Calculated properties

With r2SCAN+rVV10, we obtain for the reaction Y-O-H* + ZnEt2 → Y-O-ZnEt* + C2H6 (next cycle's ligand exchange; following O-H* + YCp3 → O-Y(C5H5)2* + CpH and then O-Y(C5H5)2* + H2O → O-Y(C5H5)(OH)* + CpH and then O-Y(C5H5)(OH)* + H2O → O-Y(OH)2* + CpH; the grafted Y is bonded to three O and one OH of the surface) on α-cristobalite SiO2(101) with 4.9 single silanols per nm² (1.63 nm² cell) (remark: a surface group had already gained or lost an atom, unlike in the equation; the reference surface relaxed to a lower form; the starting fragment isn't quite the equation's) a length of the new Zn-O bond in the product of 1.76 Å.